DFT results

RPBE//r2SCAN+rVV10 gives the reaction Si2H6(g) → SiH3* + SiH3* (dissociative adsorption) at two neighbouring rebonded atoms at a step's foot (bare Si and bare Si) on Si(001)-(2×1) with SB steps having rebonded edges and H passivation away from the reaction site (lateral cell area of 4.73 nm²) (remark: r2SCAN+rVV10 missed its lab check on barriers) an energy barrier measured from the adsorbed state of 0.27 eV, a TS energy vs. separated reactants of 0.48 eV, a reverse barrier of 2.60 eV and an overall barrier height, largest energy difference between any state and a later, higher one of 0.48 eV. HSE06-D3(BJ)//r2SCAN+rVV10 predicts that the reaction O-H* + Ru(tmm)(CO)3 → O-Ru(CO)3(tmm·H)* (Ru(tmm)(CO)3 = tricarbonyl(trimethylenemethane)ruthenium) on amorphous Si₂N₂O functionalized with NH₂ at 1.7/nm², OH at 3.4/nm² and NH at 3.4/nm² (slab cell with a surface area of 1.18 nm²) (remark: r2SCAN+rVV10 missed its lab check on barriers; its edge-sharing tetrahedra may be unusually reactive; one patch of a glass that a learned potential made; the slab has a lower form) has a reaction barrier from the adsorbed state of 1.14 eV and an apparent activation energy relative to the separated reactants of 0.35 eV. optB88-vdW//r2SCAN+rVV10 gives the reaction butanal → C4H7O* + H* (by C-H scission) on a-MoO₃ surface (4.1 OH nm⁻²) representing the native oxide of molybdenum (slab cell with a surface area of 1.46 nm²) (remark: r2SCAN+rVV10 missed its lab check on barriers; from a constrained structure, not a true saddle; its electronic state is in doubt; one patch of a glass that a learned potential made) a reaction barrier from the adsorbed state of 2.21 eV and an apparent activation energy relative to the separated reactants of 1.05 eV. r2SCAN+rVV10 predicts that the reaction HfCp(NMe2)3 → C11H22HfN3* + H* (by C-H scission; HfCp(NMe2)3 = (cyclopentadienyl)tris(dimethylamido)hafnium) on Co(0001) (clean surface) (slab cell with a surface area of 0.84 nm²) (remark: this method missed its lab check on barriers; crowded by its periodic images) has a reaction barrier from the adsorbed state of 0.99 eV and an apparent activation energy relative to the separated reactants of -1.07 eV. RPBE//r2SCAN+rVV10 gives the reaction AsH3(g) → AsH2* + H* (dissociative adsorption; AsH2 goes to the Al atom and H to the As atom) at two bonded surface atoms (bare Al and bare As) on unpassivated clean AlAs(110) surface (lateral cell area of 1.36 nm²) (remark: r2SCAN+rVV10 missed its lab check on barriers; a higher saddle may lie on the way) an energy barrier measured from the adsorbed state of 1.01 eV, a TS energy vs. separated reactants of 0.78 eV and a reverse barrier of 0.51 eV. RPBE//r2SCAN+rVV10 predicts that the reaction Ge (second layer) + Si (top layer) → Ge (top layer) + Si (second layer) (direct exchange between the top two layers; the two bonded atoms swap places directly, with no adatom or vacancy to help) on clean Si(001)-(2×1) under −3.0% biaxial strain (lateral cell area of 2.22 nm²) (remark: not checked against measurements; a bare dimer is flat rather than buckled in some state) has an activation energy of 1.09 eV, a reverse barrier of 1.53 eV and an overall barrier height, largest energy difference between any state and a later, higher one of 1.09 eV. r2SCAN+rVV10 gives the reaction MoO2Cl2 → MoO2Cl* + Cl* at a full inhibitor layer of butylphosphonic acid (bound by BuPO3H2 → PC4H10O3* + ½ H2; 5.6 per nm²), less one molecule per cell, on bare TiN(100) slab (slab cell with a surface area of 1.78 nm²) (remark: not checked against measurements; the adsorbed precursor is ionized, so this holds only at about one per cell) a reaction barrier from the adsorbed state of 0.86 eV. HSE06-D3(BJ)//r2SCAN+rVV10 gives the ligand transfer O* + SiF4 → O-SiF3* + F*, which hands F to a top Ga atom (originally bonded to 3 O) on bare (010) face of beta-phase Ga₂O₃ (A = 1.37 nm² per surface cell) (remark: not checked against measurements; a higher saddle may lie on the way; the saddle covers only a later part of the step; the surface is metastable, as it has a lower form) an energy barrier from the adsorbed state of 0.16 eV and an ETS relative to the separated reactants of -1.84 eV.